Calculated properties

Compound & Space group & Case & Theory & Remark & Result \\
\hline
bare Cu(111) & - & reaction [C6H13S]* + HfCp(NMe2)3 → NMe2* + [C6H13S]Hf(C5H5)(NMe2)2 (HfCp(NMe2)3 = (cyclopentadienyl)tris(dimethylamido)hafnium) at a full inhibitor layer of hexanethiol (bound by HexSH → C6H13S* + ½ H2; 6.1 per nm²), less one molecule per cell,, 1.48 nm² cell & optB88-vdW//r²SCAN+rVV10 & not checked against measurements; a lower path may exist; a surface atom is drawn up, over an unknown barrier; an inhibitor lifts off the surface, over an unknown barrier; from a constrained structure, not a true saddle & transition-state energy relative to the separated reactants 4.77 eV; transition-state energy relative to the adsorbed state 5.60 eV \\
the reaction CH3C(O)O* → CH2C(O)O* + H* on Ru(10-11) & - & - & r²SCAN+rVV10//rev-vdW-DF2 & the same calculation in rev-vdW-DF2 missed its lab check & forward barrier E$_{a}$,fwd, referenced to the adsorbed reactant 0.60 eV \\
In-Ga-Zn oxide (amorphous, 1:3:6 metal atomic ratio) & - & O atom (neighbours Zn at 1.88 Å (which has 4 O), Zn at 1.99 Å (4 O), Zn at 2.03 Å (4 O), Zn at 2.09 Å (4 O); 3.8 Å from the defect) at an O vacancy (charge 0; the missing O was bonded to 2 Ga and 2 Zn; nearest metals Ga at 1.4 Å, Ga at 1.6 Å, Zn at 2.1 Å, Zn at 2.5 Å and Zn at 3.3 Å), broadening = 1 eV, energy calibrated to expt. ZnO peak & r²SCAN with a full core hole & such values missed their lab check; a learned potential made the glass & O K-edge absorption onset at a cross section of 0.25 Mb 532.02 eV; center of gravity of the O K-edge absorption from 528 to 548 eV 538.57 eV; O K-edge XANES peak energy (peak 1 of 3) 534.6 eV; energy of the 2nd of 3 maxima in the oxygen K-edge X-ray absorption spectrum 536.8 eV; O K-edge XAS peak energy E$_{peak}$ (3rd of 3) 542.4 eV \\
w-AlN & - & substitutional K impurity at the Al site (K$_{\mathrm{Al}}$), minimum-energy configuration at every charge state & DD-r²SCAN & the spin is unsure; not checked against measurements & transition level ε(0/-) measured from the VBM 2.27 eV; pressure coefficient of the (0/-1) transition level relative to the valence band maximum 3 meV/GPa; d[E$_{C}$ − ε(0/-1)]/dP 41 meV/GPa \\
non-polar orthorhombic (Pbcn) HfO2 with Y on 6.25% of the cation sites and compensating vacancies on 1.56% of the O sites, with the dopants filling adjacent cation planes in turn, normal to the polar phase's b axis & - & Hf$_{30}$Y$_{2}$O$_{63}$ supercell, zero stress & HSE06 on r²SCAN+rVV10 geometries & not checked against measurements & computed VBM–CBM gap (counting any defect levels) 5.17 eV \\
zinc-blende GaP & F-43m & Na on Ga's site, charge -2, no free-carrier scattering, 1e20 defects/cm³ & HSE06 (partly with r²SCAN force constants) + T-matrix and Boltzmann transport & the same calculation in r2SCAN missed its lab check on dopants that give free carriers; the defect's scattering is probably a little low & mean phonon-defect scattering rate at 0.5 THz (force-constant perturbation only) 0.049 ns⁻¹; mean phonon-defect scattering rate at 1 THz (force-constant perturbation only) 1.1 ns⁻¹; mean phonon-defect scattering rate at 1.5 THz (force-constant perturbation only) 38 ns⁻¹; mean phonon-defect scattering rate at 2 THz (force-constant perturbation only) 73 ns⁻¹; mean phonon-defect scattering rate at 3 THz (force-constant perturbation only) 86 ns⁻¹ \\
gas-phase dissociation HfCp2Me⁻ → HfCp2 + CH3⁻ & - & - & ωB97M-V//ωB97X-D3(BJ) & not checked against measurements; a ground state's spin is unsure; more diffuse functions might bind the anion more & dissociation energy (T = 0 K) 3.34 eV \\
amorphous phase of InGaZnO$_{4}$ (3 K/ps quench) & - & Ga atom (bonded to 4 O; 2.89 Å from the defect) at interstitial H (charge -1; as H on metal; nearest metals Ga at 1.6 Å, Zn at 1.8 Å, Zn at 2.5 Å, Ga at 2.6 Å and Zn at 2.7 Å) & r2SCAN & not checked against measurements; a learned potential made the glass; usually not the lowest form at this charge; without the cell's charged background, about 0.2 eV higher per unit of positive charge; with the core hole its sign may differ & initial-state Ga 1s core-level binding energy shift relative to the Ga average in the defect-free film -0.72 eV; ΔE$_{B}$(Ga 1s, initial state) with respect to the same site in the defect-free cell -0.06 eV \\